{"formula": "gaseous RuMe(CO)", "case": "name: carbonyl(methyl)ruthenium", "xc": "binary-encounter-Bethe (BEB) theory on Hartree-Fock orbitals with an ωB97M-V threshold", "remark": "not checked against measurements; Hartree-Fock's electronic state may differ from DFT's", "Maxwellian electron-impact ionization rate coefficient at T_e = 2 eV [m³/s]": 5.7e-16, "Maxwellian electron-impact ionization rate coefficient at T_e = 3 eV [m³/s]": 3.6e-15, "Maxwellian electron-impact ionization rate coefficient at T_e = 5 eV [m³/s]": 2e-14, "Maxwellian electron-impact ionization rate coefficient at T_e = 10 eV [m³/s]": 9e-14}
{"formula": "gaseous nPrNH2", "case": "name: propylamine", "xc": "binary-encounter-Bethe (BEB) theory on Hartree-Fock orbitals with an ωB97M-V threshold", "remark": "not checked against measurements", "Maxwellian electron-impact ionization rate coefficient at T_e = 2 eV [m³/s]": 2e-16, "Maxwellian electron-impact ionization rate coefficient at T_e = 3 eV [m³/s]": 1.7e-15, "Maxwellian electron-impact ionization rate coefficient at T_e = 5 eV [m³/s]": 1.2e-14, "Maxwellian electron-impact ionization rate coefficient at T_e = 10 eV [m³/s]": 6.8e-14}
{"formula": "gaseous TiCl3(acac)", "case": "name: (acetylacetonato)trichlorotitanium", "xc": "binary-encounter-Bethe (BEB) theory on Hartree-Fock orbitals with an ωB97M-V threshold", "remark": "not checked against measurements; Hartree-Fock's electronic state may differ from DFT's", "Maxwellian electron-impact ionization rate coefficient at T_e = 2 eV [m³/s]": 3.9e-16, "Maxwellian electron-impact ionization rate coefficient at T_e = 3 eV [m³/s]": 3.7e-15, "Maxwellian electron-impact ionization rate coefficient at T_e = 5 eV [m³/s]": 2.7e-14, "Maxwellian electron-impact ionization rate coefficient at T_e = 10 eV [m³/s]": 1.6e-13}
{"formula": "gaseous V(SH)4", "case": "name: tetrakis(sulfanyl)vanadium", "xc": "binary-encounter-Bethe (BEB) theory on Hartree-Fock orbitals with an ωB97M-V threshold", "remark": "not checked against measurements; its ionization threshold is unsure; Hartree-Fock's electronic state may differ from DFT's", "Maxwellian electron-impact ionization rate coefficient at T_e = 2 eV [m³/s]": 6.8e-16, "Maxwellian electron-impact ionization rate coefficient at T_e = 3 eV [m³/s]": 5e-15, "Maxwellian electron-impact ionization rate coefficient at T_e = 5 eV [m³/s]": 3e-14, "Maxwellian electron-impact ionization rate coefficient at T_e = 10 eV [m³/s]": 1.4e-13}
{"formula": "gaseous RuF2Cl2", "case": "name: dichlorodifluororuthenium", "xc": "binary-encounter-Bethe (BEB) theory on Hartree-Fock orbitals with an ωB97M-V threshold", "remark": "not checked against measurements; Hartree-Fock's electronic state may differ from DFT's; a ground state's spin is unsure", "Maxwellian electron-impact ionization rate coefficient at T_e = 2 eV [m³/s]": 9e-17, "Maxwellian electron-impact ionization rate coefficient at T_e = 3 eV [m³/s]": 1.1e-15, "Maxwellian electron-impact ionization rate coefficient at T_e = 5 eV [m³/s]": 9.2e-15, "Maxwellian electron-impact ionization rate coefficient at T_e = 10 eV [m³/s]": 6e-14}
{"formula": "gaseous Zn(OiPr)2", "case": "name: diisopropoxozinc", "xc": "binary-encounter-Bethe (BEB) theory on Hartree-Fock orbitals with an ωB97M-V threshold", "remark": "not checked against measurements", "Maxwellian electron-impact ionization rate coefficient at T_e = 2 eV [m³/s]": 3.6e-16, "Maxwellian electron-impact ionization rate coefficient at T_e = 3 eV [m³/s]": 3.1e-15, "Maxwellian electron-impact ionization rate coefficient at T_e = 5 eV [m³/s]": 2.2e-14, "Maxwellian electron-impact ionization rate coefficient at T_e = 10 eV [m³/s]": 1.3e-13}
{"formula": "gaseous InH2(NiPr2)", "case": "name: (diisopropylamido)dihydridoindium", "xc": "binary-encounter-Bethe (BEB) theory on Hartree-Fock orbitals with an ωB97M-V threshold", "remark": "not checked against measurements", "Maxwellian electron-impact ionization rate coefficient at T_e = 2 eV [m³/s]": 7.4e-16, "Maxwellian electron-impact ionization rate coefficient at T_e = 3 eV [m³/s]": 4.9e-15, "Maxwellian electron-impact ionization rate coefficient at T_e = 5 eV [m³/s]": 3e-14, "Maxwellian electron-impact ionization rate coefficient at T_e = 10 eV [m³/s]": 1.5e-13}
{"formula": "gaseous BiMe3", "case": "name: trimethylbismuth", "xc": "binary-encounter-Bethe (BEB) theory on Hartree-Fock orbitals with an ωB97M-V threshold", "remark": "not checked against measurements", "Maxwellian electron-impact ionization rate coefficient at T_e = 2 eV [m³/s]": 7e-16, "Maxwellian electron-impact ionization rate coefficient at T_e = 3 eV [m³/s]": 4.5e-15, "Maxwellian electron-impact ionization rate coefficient at T_e = 5 eV [m³/s]": 2.4e-14, "Maxwellian electron-impact ionization rate coefficient at T_e = 10 eV [m³/s]": 1.1e-13}
{"formula": "gaseous Mo(CO)4(PMe3)", "case": "name: tetracarbonyl(trimethylphosphine)molybdenum", "xc": "binary-encounter-Bethe (BEB) theory on Hartree-Fock orbitals with an ωB97M-V threshold", "remark": "not checked against measurements; Hartree-Fock's electronic state may differ from DFT's", "Maxwellian electron-impact ionization rate coefficient at T_e = 2 eV [m³/s]": 1.6e-15, "Maxwellian electron-impact ionization rate coefficient at T_e = 3 eV [m³/s]": 8.4e-15, "Maxwellian electron-impact ionization rate coefficient at T_e = 5 eV [m³/s]": 4.1e-14, "Maxwellian electron-impact ionization rate coefficient at T_e = 10 eV [m³/s]": 1.9e-13}
{"formula": "gaseous SbH2(OEt)", "case": "name: ethoxodihydridoantimony", "xc": "binary-encounter-Bethe (BEB) theory on Hartree-Fock orbitals with an ωB97M-V threshold", "remark": "not checked against measurements", "Maxwellian electron-impact ionization rate coefficient at T_e = 2 eV [m³/s]": 3e-16, "Maxwellian electron-impact ionization rate coefficient at T_e = 3 eV [m³/s]": 2.4e-15, "Maxwellian electron-impact ionization rate coefficient at T_e = 5 eV [m³/s]": 1.6e-14, "Maxwellian electron-impact ionization rate coefficient at T_e = 10 eV [m³/s]": 8.3e-14}
{"formula": "gaseous La(SH)2", "case": "name: bis(sulfanyl)lanthanum", "xc": "binary-encounter-Bethe (BEB) theory on Hartree-Fock orbitals with an ωB97M-V threshold", "remark": "not checked against measurements; Hartree-Fock's electronic state may differ from DFT's", "Maxwellian electron-impact ionization rate coefficient at T_e = 2 eV [m³/s]": 2.8e-15, "Maxwellian electron-impact ionization rate coefficient at T_e = 3 eV [m³/s]": 1.2e-14, "Maxwellian electron-impact ionization rate coefficient at T_e = 5 eV [m³/s]": 4.5e-14, "Maxwellian electron-impact ionization rate coefficient at T_e = 10 eV [m³/s]": 1.6e-13}
{"formula": "gaseous InH2F", "case": "name: fluorodihydridoindium", "xc": "binary-encounter-Bethe (BEB) theory on Hartree-Fock orbitals with an ωB97M-V threshold", "remark": "not checked against measurements", "Maxwellian electron-impact ionization rate coefficient at T_e = 2 eV [m³/s]": 7e-17, "Maxwellian electron-impact ionization rate coefficient at T_e = 3 eV [m³/s]": 7.1e-16, "Maxwellian electron-impact ionization rate coefficient at T_e = 5 eV [m³/s]": 5.4e-15, "Maxwellian electron-impact ionization rate coefficient at T_e = 10 eV [m³/s]": 3.1e-14}
{"formula": "gaseous FeCl2(CO)", "case": "name: carbonyldichloroiron", "xc": "binary-encounter-Bethe (BEB) theory on Hartree-Fock orbitals with an ωB97M-V threshold", "remark": "not checked against measurements; Hartree-Fock's electronic state may differ from DFT's", "Maxwellian electron-impact ionization rate coefficient at T_e = 2 eV [m³/s]": 2.6e-16, "Maxwellian electron-impact ionization rate coefficient at T_e = 3 eV [m³/s]": 2.2e-15, "Maxwellian electron-impact ionization rate coefficient at T_e = 5 eV [m³/s]": 1.5e-14, "Maxwellian electron-impact ionization rate coefficient at T_e = 10 eV [m³/s]": 8e-14}
{"formula": "gaseous MoCl3(NEt2)", "case": "name: trichloro(diethylamido)molybdenum", "xc": "binary-encounter-Bethe (BEB) theory on Hartree-Fock orbitals with an ωB97M-V threshold", "remark": "not checked against measurements; Hartree-Fock's electronic state may differ from DFT's", "Maxwellian electron-impact ionization rate coefficient at T_e = 2 eV [m³/s]": 4.8e-16, "Maxwellian electron-impact ionization rate coefficient at T_e = 3 eV [m³/s]": 4.1e-15, "Maxwellian electron-impact ionization rate coefficient at T_e = 5 eV [m³/s]": 2.9e-14, "Maxwellian electron-impact ionization rate coefficient at T_e = 10 eV [m³/s]": 1.6e-13}
{"formula": "gaseous CFCl3", "case": "name: trichlorofluoromethane", "xc": "binary-encounter-Bethe (BEB) theory on Hartree-Fock orbitals with an ωB97M-V threshold", "remark": "not checked against measurements", "Maxwellian electron-impact ionization rate coefficient at T_e = 2 eV [m³/s]": 1.1e-16, "Maxwellian electron-impact ionization rate coefficient at T_e = 3 eV [m³/s]": 1.3e-15, "Maxwellian electron-impact ionization rate coefficient at T_e = 5 eV [m³/s]": 1.1e-14, "Maxwellian electron-impact ionization rate coefficient at T_e = 10 eV [m³/s]": 6.5e-14}
{"formula": "gaseous HfF4(py)", "case": "name: tetrafluoro(pyridine)hafnium", "xc": "binary-encounter-Bethe (BEB) theory on Hartree-Fock orbitals with an ωB97M-V threshold", "remark": "not checked against measurements; Hartree-Fock's electronic state may differ from DFT's", "Maxwellian electron-impact ionization rate coefficient at T_e = 2 eV [m³/s]": 1.4e-16, "Maxwellian electron-impact ionization rate coefficient at T_e = 3 eV [m³/s]": 1.5e-15, "Maxwellian electron-impact ionization rate coefficient at T_e = 5 eV [m³/s]": 1.3e-14, "Maxwellian electron-impact ionization rate coefficient at T_e = 10 eV [m³/s]": 8.4e-14}
{"formula": "gaseous SiH3(OPh)", "case": "name: (phenoxy)silane", "xc": "binary-encounter-Bethe (BEB) theory on Hartree-Fock orbitals with an ωB97M-V threshold", "remark": "not checked against measurements", "Maxwellian electron-impact ionization rate coefficient at T_e = 2 eV [m³/s]": 5.6e-16, "Maxwellian electron-impact ionization rate coefficient at T_e = 3 eV [m³/s]": 3.9e-15, "Maxwellian electron-impact ionization rate coefficient at T_e = 5 eV [m³/s]": 2.3e-14, "Maxwellian electron-impact ionization rate coefficient at T_e = 10 eV [m³/s]": 1.2e-13}
{"formula": "gaseous SnMe3(GeH3)", "case": "name: (germyl)trimethyltin", "xc": "binary-encounter-Bethe (BEB) theory on Hartree-Fock orbitals with an ωB97M-V threshold", "remark": "not checked against measurements", "Maxwellian electron-impact ionization rate coefficient at T_e = 2 eV [m³/s]": 5.5e-16, "Maxwellian electron-impact ionization rate coefficient at T_e = 3 eV [m³/s]": 4.3e-15, "Maxwellian electron-impact ionization rate coefficient at T_e = 5 eV [m³/s]": 2.7e-14, "Maxwellian electron-impact ionization rate coefficient at T_e = 10 eV [m³/s]": 1.3e-13}
{"formula": "gaseous W(CO)5(PH3)", "case": "name: pentacarbonyl(phosphine)tungsten", "xc": "binary-encounter-Bethe (BEB) theory on Hartree-Fock orbitals with an ωB97M-V threshold", "remark": "not checked against measurements; its ionization threshold is unsure; Hartree-Fock's electronic state may differ from DFT's", "Maxwellian electron-impact ionization rate coefficient at T_e = 2 eV [m³/s]": 1.3e-15, "Maxwellian electron-impact ionization rate coefficient at T_e = 3 eV [m³/s]": 6.9e-15, "Maxwellian electron-impact ionization rate coefficient at T_e = 5 eV [m³/s]": 3.4e-14, "Maxwellian electron-impact ionization rate coefficient at T_e = 10 eV [m³/s]": 1.5e-13}
{"formula": "gaseous Al(OAc)", "case": "name: (acetato)aluminium", "xc": "binary-encounter-Bethe (BEB) theory on Hartree-Fock orbitals with an ωB97M-V threshold", "remark": "not checked against measurements", "Maxwellian electron-impact ionization rate coefficient at T_e = 2 eV [m³/s]": 5.8e-16, "Maxwellian electron-impact ionization rate coefficient at T_e = 3 eV [m³/s]": 3.3e-15, "Maxwellian electron-impact ionization rate coefficient at T_e = 5 eV [m³/s]": 1.6e-14, "Maxwellian electron-impact ionization rate coefficient at T_e = 10 eV [m³/s]": 7.1e-14}
{"formula": "gaseous Re(O)Me", "case": "name: methyloxorhenium", "xc": "binary-encounter-Bethe (BEB) theory on Hartree-Fock orbitals with an ωB97M-V threshold", "remark": "not checked against measurements; Hartree-Fock's electronic state may differ from DFT's", "Maxwellian electron-impact ionization rate coefficient at T_e = 2 eV [m³/s]": 3.3e-16, "Maxwellian electron-impact ionization rate coefficient at T_e = 3 eV [m³/s]": 2.3e-15, "Maxwellian electron-impact ionization rate coefficient at T_e = 5 eV [m³/s]": 1.4e-14, "Maxwellian electron-impact ionization rate coefficient at T_e = 10 eV [m³/s]": 6.7e-14}
{"formula": "gaseous BiCl3", "case": "name: bismuth trichloride", "xc": "binary-encounter-Bethe (BEB) theory on Hartree-Fock orbitals with an ωB97M-V threshold", "remark": "not checked against measurements", "Maxwellian electron-impact ionization rate coefficient at T_e = 2 eV [m³/s]": 2.3e-16, "Maxwellian electron-impact ionization rate coefficient at T_e = 3 eV [m³/s]": 2.4e-15, "Maxwellian electron-impact ionization rate coefficient at T_e = 5 eV [m³/s]": 1.7e-14, "Maxwellian electron-impact ionization rate coefficient at T_e = 10 eV [m³/s]": 9.5e-14}
{"formula": "gaseous ZnH(SMe)", "case": "name: hydrido(methanethiolato)zinc", "xc": "binary-encounter-Bethe (BEB) theory on Hartree-Fock orbitals with an ωB97M-V threshold", "remark": "not checked against measurements", "Maxwellian electron-impact ionization rate coefficient at T_e = 2 eV [m³/s]": 4.6e-16, "Maxwellian electron-impact ionization rate coefficient at T_e = 3 eV [m³/s]": 3.1e-15, "Maxwellian electron-impact ionization rate coefficient at T_e = 5 eV [m³/s]": 1.7e-14, "Maxwellian electron-impact ionization rate coefficient at T_e = 10 eV [m³/s]": 7.9e-14}
{"formula": "gaseous SiMe4", "case": "name: tetramethylsilane", "xc": "binary-encounter-Bethe (BEB) theory on Hartree-Fock orbitals with an ωB97M-V threshold", "remark": "not checked against measurements", "Maxwellian electron-impact ionization rate coefficient at T_e = 2 eV [m³/s]": 3.3e-16, "Maxwellian electron-impact ionization rate coefficient at T_e = 3 eV [m³/s]": 2.9e-15, "Maxwellian electron-impact ionization rate coefficient at T_e = 5 eV [m³/s]": 2e-14, "Maxwellian electron-impact ionization rate coefficient at T_e = 10 eV [m³/s]": 1.1e-13}